C2N2S in Cmcm by HSE06 hybrid DFT -> calculated energy band gap 5.1 eV
monoclinic Li2TiSiO5 in C2/c by r2SCAN meta-GGA -> E_form -2.9 eV/atom
hexagonal LuI3 in P6_3/mmc by HSE06+D3 -> E_form -1.4 eV/atom [lab value: LuI3 (R-3): formation enthalpy -548 kJ/mol (298 K)]
YZnAsO in P4/nmm by r2SCAN+rVV10 -> E_form -2.1 eV/atom
monoclinic MgMnO2 in C2/c by r2SCAN+U -> mass density 4.54 g cm⁻³, energy relative to the most stable decomposition products 23 meV/atom
BeSiN2 in Cmmm by derived from the RPA on formation and cohesion (on PBEsol's orbitals) -> ΔE_f per N atom (RPA) -2.52 eV
orthorhombic TcOCl2·2H2O in I222 by r2SCAN+rVV10 -> average volume per atom 12 A^3/atom
monoclinic Na2LiBO3 in P2_1/m by r2SCAN meta-GGA -> mass density 2.48 g cm⁻³, energy relative to the most stable decomposition products 38 meV/atom, cohesive energy per atom 4.84 eV/atom
orthorhombic TiGe2O6 in Pbcn by r2SCAN meta-GGA -> calculated energy band gap 3.0 eV
orthorhombic LiCrF4 in Cmmm by r2SCAN meta-GGA (remark: the magnetic order is undecided) -> magnetization M 0.5 μ_B/atom
cubic ThAs in Fm-3m by r2SCAN meta-GGA -> mass density 9.39 g cm⁻³, energy relative to the most stable decomposition products -232 meV/atom, cohesive energy per atom 5.99 eV/atom, electronic density of states at the Fermi level N(E_F) 0.65 per eV per atom
orthorhombic K2PdPt2Se4 in Fmmm by r2SCAN meta-GGA -> calculated energy band gap 0.7 eV
monoclinic RbAu2Br6Cl in Cc by r2SCAN+rVV10 -> mass density 5.36 g cm⁻³, energy relative to the most stable decomposition products 31 meV/atom, cohesive energy per atom 2.47 eV/atom
TlMoF4 in Immm by r2SCAN meta-GGA -> E_form -2.4 eV/atom
Co3Ni in P4/mmm by r2SCAN meta-GGA -> largest atomic magnetic moment 2.04 Bohr magnetons, saturation magnetic polarisation J_s 1.70 T, magnitude of the spin polarization at the Fermi level 70 %, energy of the lowest non-ferromagnetic order relative to the ferromagnetic state 208 meV per magnetic atom
hexagonal KCuTe in P6_3/mmc by r2SCAN+rVV10 -> E_form -0.7 eV/atom